With LDA, we obtain for NbZr4Zn3 in P4/mmm a density of states N(E) averaged over approximately E<sub>F</sub> ± 0.2 eV of 0.754 states/eV per atom.
With HSE06, we obtain for CaAu2Sn2 in I4/mmm a density of states N(E) averaged over approximately E<sub>F</sub> ± 0.2 eV of 0.287 states/eV per atom.
With GGA-PBEsol, we obtain for LuAlSn in P-6m2 a density of states N(E) averaged over approximately E<sub>F</sub> ± 0.2 eV of 0.576 states/eV per atom, a second-order elastic constant C<sub>11</sub> of 75.85 GPa, a second-order elastic constant C<sub>12</sub> of 79.46 GPa, a second-order elastic constant C<sub>13</sub> of 55.75 GPa, a second-order elastic constant C<sub>33</sub> of 100.1 GPa and a second-order elastic constant C<sub>44</sub> of 50.81 GPa.
With r2SCAN-L, we obtain for CrB-type scandium monosilicide in Cmcm a density of states N(E) averaged over approximately E<sub>F</sub> ± 0.2 eV of 0.516 states/eV per atom and a mean magnitude of the group velocity on the Fermi surface of 4.292 10⁵ m/s.
Calculations on SrRhAl<sub>6</sub> in P4/mmm with WC yield a density of states N(E) averaged over approximately E<sub>F</sub> ± 0.2 eV of 0.352 states/eV per atom.
With optB88-vdW, we obtain for Hf<sub>2</sub>Ge in I4/mcm (+1.5% uniaxial strain along [100]) (remark: doubtful) a density of states N(E) averaged over approximately E<sub>F</sub> ± 0.2 eV of 0.378 states/eV per atom.
Calculations on In<sub>5</sub>N<sub>4</sub>P in R3m (-1.5% uniaxial strain along [0001]) with rev-vdW-DF2 yield a density of states N(E) averaged over approximately E<sub>F</sub> ± 0.2 eV of 0.066 states/eV per atom.
With PBEsol+SOC, we obtain for TiAg<sub>2</sub> in P4/nmm (remark: doubtful) a density of states N(E) averaged over approximately E<sub>F</sub> ± 0.2 eV of 0.494 states/eV per atom.
With r2SCAN+SOC, we obtain for V<sub>3</sub>W<sub>5</sub> in Im-3m a density of states N(E) averaged over approximately E<sub>F</sub> ± 0.2 eV of 0.539 states/eV per atom.
Calculations on CaScCu<sub>2</sub>Pb<sub>2</sub> in P-3m1 (+1.5% biaxial strain in the (0001) plane, other dimensions held) with r²SCAN yield a density of states N(E) averaged over approximately E<sub>F</sub> ± 0.2 eV of 0.435 states/eV per atom and an avg. in-plane stress (+ = tension) of 2.421 GPa.
Calculations on Cu<sub>3</sub>Ga in Pm-3m with PBEsol+SOC yield a density of states N(E) averaged over approximately E<sub>F</sub> ± 0.2 eV of 0.293 states/eV per atom and a mean magnitude of the group velocity on the Fermi surface of 10.66 10⁵ m/s.
Calculations on Ta<sub>2</sub>WTiC<sub>2</sub> in Pm with v2-sregTM yield a density of states N(E) averaged over approximately E<sub>F</sub> ± 0.2 eV of 0.282 states/eV per atom.
With AM05, we obtain for BaLaNi<sub>2</sub>P<sub>2</sub> in P-3m1 a density of states N(E) averaged over approximately E<sub>F</sub> ± 0.2 eV of 0.433 states/eV per atom.
With HISS, we obtain for Fe<sub>2</sub>CoGe in P4/mmm (+1% biaxial strain in the (100) plane) a density of states N(E) averaged over approximately E<sub>F</sub> ± 0.2 eV of 0.279 states/eV per atom, a spin polarization ratio near the Fermi energy of -16.98 %, a maximum spin magnetic moment on a single atom of 3.295 μB, a total energy per atom referenced to zero strain of -1.726 meV atom⁻¹ and an avg. in-plane stress (+ = tension) of 1.140 GPa.
Calculations on TaNb2Ti2N5 in P3m1 (on the lattice of TaNb2V2N5) with HISS yield a density of states N(E) averaged over approximately E<sub>F</sub> ± 0.2 eV of 0.339 states/eV per atom.
Calculations on Hf<sub>2</sub>TiC<sub>3</sub> in I4/mmm with r2SCAN+SOC yield a density of states N(E) averaged over approximately E<sub>F</sub> ± 0.2 eV of 0.121 states/eV per atom.
Calculations on eta-AuSn<sub>4</sub> in Ccce (-0.8% uniaxial strain along [100]) with r²SCAN yield a density of states N(E) averaged over approximately E<sub>F</sub> ± 0.2 eV of 0.399 states/eV per atom, a total energy per atom referenced to zero strain of 0.306 meV atom⁻¹ and a σ (uniaxial, tension positive) of -0.607 GPa.
With HSE03, we obtain for NiCu<sub>4</sub> in I4/m (-1.2% biaxial strain in the (001) plane) a density of states N(E) averaged over approximately E<sub>F</sub> ± 0.2 eV of 0.309 states/eV per atom, a total energy per atom referenced to zero strain of 1.668 meV atom⁻¹ and an avg. in-plane stress (+ = tension) of -2.014 GPa.
With LAK, we obtain for BaNaMg2In2 in P-3m1 (on the lattice of BaCaMg2In2) a density of states N(E) averaged over approximately E<sub>F</sub> ± 0.2 eV of 0.577 states/eV per atom.
With GGA-PBEsol, we obtain for MgCuAl in Imma (at 10 GPa) a density of states N(E) averaged over approximately E<sub>F</sub> ± 0.2 eV of 0.211 states/eV per atom.
With HSE06, we obtain for V<sub>2</sub>CO in I4<sub>1</sub>/amd (on the lattice of Ti2CO) a density of states N(E) averaged over approximately E<sub>F</sub> ± 0.2 eV of 0.621 states/eV per atom.
With GGA-PBEsol, we obtain for dititanium nitride in Pnnm (on the lattice of Hf2N) a density of states N(E) averaged over approximately E<sub>F</sub> ± 0.2 eV of 0.616 states/eV per atom.
Calculations on Rh<sub>5</sub>Cd in P4/mmm (+2.4% uniaxial strain along [110], other dimensions held) with GGA-PBEsol yield a density of states N(E) averaged over approximately E<sub>F</sub> ± 0.2 eV of 1.343 states/eV per atom, a total energy per atom referenced to zero strain of 9.282 meV atom⁻¹ and a σ (uniaxial, tension positive) of 8.235 GPa.
Calculations on Mo<sub>3</sub>Cu<sub>2</sub>Al<sub>3</sub> in P3m1 (on the lattice of Ta3Cu2Al3) with HSE06 yield a density of states N(E) averaged over approximately E<sub>F</sub> ± 0.2 eV of 0.443 states/eV per atom.